[transition-state theory on HSE06-D3(BJ)//r2SCAN+rVV10] bare InP(110) surface, etch step *In + *PH2 + HBr(g) → *In-Br + PH3(g) (HBr turning PH2 into PH3; once the site has reacted with 2 HBr), periodic surface cell, 1.47 nm² in area (remark: not checked against measurements; a lower path may exist; the reference surface relaxed to a lower form): log10 of the rate of crossing the barrier in s⁻¹ (from the gas at 1 Torr, per free site, 600 °C) = 4.4, log10 of the rate constant of crossing the barrier in s⁻¹ (from the adsorbed state, 25 °C) = 10.0, log10 of the rate constant of crossing the barrier in s⁻¹ (from the adsorbed state, 250 °C) = 11.1, log10 of the rate constant of crossing the barrier in s⁻¹ (from the adsorbed state, 600 °C) = 11.7
[r2SCAN ΔSCF on r2SCAN+rVV10 geometries] clean NiSi(010) (Pnma setting, b the shortest axis), surface Ni atom (bonded to 4 Si, and to I and Hf of the adsorbate; 0.2 Å above the adsorbate-free surface's top heavy atom) beside reacted HfI4 (split into HfI2 (on Ni and Si), I (on Ni) and I (on Si)), 0.89 nm⁻² coverage (remark: its lab check passed, but had no case like this; the thin slab distorts; the surface is metastable, as it has a lower form; other products may be lower): core-level Ni 2p3/2 binding-energy shift (relative to the substrate's own line) = -0.72 eV, initial-state part of the Ni 2p3/2 shift (relative to the substrate's own line) = -0.69 eV, final-state (screening) part of the Ni 2p3/2 shift (relative to the substrate's own line) = -0.03 eV